Simulation summary

## ZrMo2O8 (zirconium(IV) molybdate) (Pmn21, orthorhombic), +2% strain along [010], no Poisson relaxation
PBEsol results
lowest optical phonon at the zone centre (negative if imaginary): 34.24 cm⁻¹
mean electronic relative permittivity: 3.689
long-wavelength refractive index (mean over directions): 1.921

## SrYNO (P4/mmm)
LDA results
lowest optical phonon at the zone centre (negative if imaginary): -173.2 cm⁻¹

## intermetallic NiAgIn4 (P4/mmm, tetragonal), at 6 gigapascals
r²SCAN results
lowest optical phonon at the zone centre (negative if imaginary): 84.45 cm⁻¹

## In5Ga2As7 (I-4m2)
PBEsol results
lowest optical phonon at the zone centre (negative if imaginary): 34.97 cm⁻¹

## MgCu2GeSeTe3 (Cm, monoclinic)
r²SCAN results
lowest optical phonon at the zone centre (negative if imaginary): 51.52 cm⁻¹

## Al4PAs3 (Amm2, orthorhombic), at 4 gigapascals
r²SCAN results
lowest optical phonon at the zone centre (negative if imaginary): 74.02 cm⁻¹
mean lattice thermal conductivity at 300 K: 62.27 W/(m K)
mean lattice thermal conductivity at 300 K with a single isotope of each element: 62.27 W/(m K)

## CaSnO2 (calcium tin oxide) (Pmmn, orthorhombic)
PBEsol results
lowest optical phonon at the zone centre (negative if imaginary): 31.44 cm⁻¹

## KIrSe2 (potassium iridium selenide) (P-3m1, trigonal)
r²SCAN results
lowest optical phonon at the zone centre (negative if imaginary): 99.54 cm⁻¹
mean electronic relative permittivity: 8.771
long-wavelength refractive index (mean over directions): 2.962